According to PBEsol, Al₅N₂Sb₂As (C2, No. 5) has an average volume per atom of 18.4 Å³ per atom.

According to MACE-MPA-0 (machine-learned potential), HfTiNbN₃ (Cmmm, No. 65) has an average volume per atom of 10.8 Å³ per atom.

According to PBEsol, PbSi₂CGe₂ (Imm2, No. 44) has an average volume per atom of 21.0 Å³ per atom.

According to PET-OMat-S (machine-learned potential), CuZnS₂ (P-4m2, No. 115) has an average volume per atom of 18.9 Å³ per atom.